At the DFT-PBEsol level, Co₂MnS₄ (space group P-1, #2) (remark: not the ground state) shows a density ρ of 5.382 g/cc, a nearest-neighbor distance averaged over all atoms of 2.202 angstrom, a lattice parameter a of 5.755 angstrom, a b lattice parameter of 5.892 angstrom, a c-axis length of 6.515 angstrom and an avg. NN distance at the Co site (6 neighbors) of 2.251 angstrom.

According to rigid-ion Morse (force field), ordered Si₀.₅Ge₀.₅O₂ (space group P1, #1) (under an applied pressure of 4 GPa) has a cell volume per atom of 12.0 Å^3/atom.